Q: What does r2SCAN-D4/SMD//B3LYP-D4 with 12 explicit outer waters give for [Cu(H2O)6]²⁺ + C2H2O2S²⁻ = [Cu(C2H2O2S)(H2O)3] + 3 H2O (aqueous) (ligand, in any protonation state: thioglycolate) (remark: the same calculation in ωB97M-V/SMD missed its lab check; the method's mean absolute error on like measurements is 1.9 log units)?
A: The log10 of the complex formation constant at 25 °C is 18.0.

Q: What does LDA give for perovskite CaTiO3 with 1 Y for Ca and 1 Al for Ti in 8 formula units (one quasi-random cell, stress-free) (remark: not checked against measurements)?
A: The ΔE vs. 0.875 CaTiO3 (perovskite) + 0.125 YAlO3 (perovskite) is 18.9 meV per formula unit.